DFT results

Q: What does r2SCAN give for Fe5Pb in Cmmm (remark: doubtful: it includes the strain energy of another functional's geometry)?
A: The formation energy is 0.31 eV/atom.

Q: What does r2SCAN+rVV10 give for AlB$_5$N$_5$P in P$\bar{6}$m2?
A: The formation energy is 0.93 eV/atom.

Q: What does PBEsol give for V2FeGaN in P4/mmm (remark: doubtful: the cell is unstable against strain in DFT)?
A: The isotropic shear modulus μ (Hill approximation) is 98.38 GPa, the Young's modulus E in the Hill approximation is 257.4 GPa, the C11 is 425.3 GPa, the C12 is 130.8 GPa, the C13 is 127.8 GPa and the C33 is 388.5 GPa.

Task: estimate the PBEsol result for Ti$_2$Sr$_2$As$_2$OF$_2$ in I4/mmm.
Answer: average DOS within approximately ±0.2 eV of the Fermi level 0.405 states/eV per atom